{"compound": "TaVCSe₂", "space_group": "P3m1, no. 156", "method": "mBEEF", "near-Fermi-level density of states (DOS, window half-width ≈ 0.2 eV) [states/eV per atom]": 0.227}
{"compound": "Ni₂ZrSi₂", "space_group": "I4/mmm, no. 139", "system": "under biaxial strain of +2% in the (001) plane, other dimensions fixed", "method": "HSE06", "near-Fermi-level density of states (DOS, window half-width ≈ 0.2 eV) [states/eV per atom]": 0.354, "ΔE vs. the undeformed cell [meV atom⁻¹]": 12.19, "average in-plane stress (tensile positive) [GPa]": 6.934}
{"compound": "Sn₂FeVMn₄N₂", "space_group": "I4/mmm, no. 139", "system": "lattice fixed to that of Mn₄VFeGe₂N₂", "method": "r2SCAN", "near-Fermi-level density of states (DOS, window half-width ≈ 0.2 eV) [states/eV per atom]": 0.505, "spin polarization ratio near the Fermi energy [%]": -30.78, "maximum spin magnetic moment on a single atom [Bohr magnetons]": 1.931}
{"compound": "La2LuNiAl3Ge2", "space_group": "Amm2", "system": "+3% uniaxial strain along [010]", "method": "PBEsol", "near-Fermi-level density of states (DOS, window half-width ≈ 0.2 eV) [states/eV per atom]": 0.489, "ΔE vs. the undeformed cell [meV atom⁻¹]": 2.806, "σ_uniaxial (tensile > 0) [GPa]": 1.446}
{"compound": "CuZn5Ga4", "space_group": "R-3m", "method": "PBEsol", "near-Fermi-level density of states (DOS, window half-width ≈ 0.2 eV) [states/eV per atom]": 0.258, "C11 [GPa]": 117.8, "C12 [GPa]": 70.44, "C13 [GPa]": 59.95, "C33 [GPa]": 91.33, "C44 [GPa]": 14.06}
{"compound": "Re₅Mo₃", "space_group": "P4/mmm, no. 123", "method": "LDA (VWN)", "near-Fermi-level density of states (DOS, window half-width ≈ 0.2 eV) [states/eV per atom]": 0.882}
{"compound": "Ge2HgS2Te", "space_group": "P-3m1", "system": "at 4.5 GPa", "method": "optB86b-vdW", "near-Fermi-level density of states (DOS, window half-width ≈ 0.2 eV) [states/eV per atom]": 0.205}
{"compound": "ε-nickel nitride", "system": "under biaxial strain of +3% in the (101̄0) plane, other dimensions fixed", "method": "HISS", "near-Fermi-level density of states (DOS, window half-width ≈ 0.2 eV) [states/eV per atom]": 0.359, "ΔE vs. the undeformed cell [meV atom⁻¹]": 23.18, "average in-plane stress (tensile positive) [GPa]": 11.81}
{"compound": "Ni₂IrTa", "space_group": "P4/mmm, no. 123", "system": "lattice fixed to that of TaCoNi₂", "method": "BLYP", "near-Fermi-level density of states (DOS, window half-width ≈ 0.2 eV) [states/eV per atom]": 0.286, "average v_F [10⁵ m/s]": 3.047, "maximum spin magnetic moment on a single atom [Bohr magnetons]": 0.000}
{"compound": "NiLaSb", "space_group": "P6₃/mmc, no. 194", "system": "(101̄0) in-plane biaxial strain of +1.2%", "method": "WC", "near-Fermi-level density of states (DOS, window half-width ≈ 0.2 eV) [states/eV per atom]": 0.553}
{"compound": "Al₄NAs₃", "space_group": "Amm2, no. 38", "method": "r2SCAN+D4", "near-Fermi-level density of states (DOS, window half-width ≈ 0.2 eV) [states/eV per atom]": 0.077}
{"compound": "TlSr₃", "space_group": "P4/mmm, no. 123", "system": "lattice fixed to that of Sr₃Al", "method": "vdW-DF3-opt2", "remark": "doubtful", "near-Fermi-level density of states (DOS, window half-width ≈ 0.2 eV) [states/eV per atom]": 1.061, "average v_F [10⁵ m/s]": 2.960}
{"compound": "GeSe₃", "space_group": "P2₁/m, no. 11", "system": "(001) in-plane biaxial strain of +1.6%", "method": "rev-vdW-DF2", "near-Fermi-level density of states (DOS, window half-width ≈ 0.2 eV) [states/eV per atom]": 0.071, "ΔE vs. the undeformed cell [meV atom⁻¹]": 1.918, "average in-plane stress (tensile positive) [GPa]": 0.762}
{"compound": "beta-dichromium nitride", "system": "under uniaxial strain of +2% in the [11̄00] direction", "method": "WC", "near-Fermi-level density of states (DOS, window half-width ≈ 0.2 eV) [states/eV per atom]": 1.017}
{"compound": "ZnCaGe", "space_group": "P6₃/mmc, no. 194", "method": "WC", "near-Fermi-level density of states (DOS, window half-width ≈ 0.2 eV) [states/eV per atom]": 0.210, "polycrystalline shear modulus in the Voigt-Reuss-Hill approximation [GPa]": 46.03, "modulus of elasticity (Hill average) [GPa]": 110.2, "C11 [GPa]": 159.8, "C12 [GPa]": 39.39, "C13 [GPa]": 34.48}
{"compound": "Au₂Ni₅Sb", "space_group": "I4/mmm, no. 139", "system": "lattice fixed to that of Ni₅Mn₂Sb", "method": "PBEsol+SOC", "near-Fermi-level density of states (DOS, window half-width ≈ 0.2 eV) [states/eV per atom]": 0.713}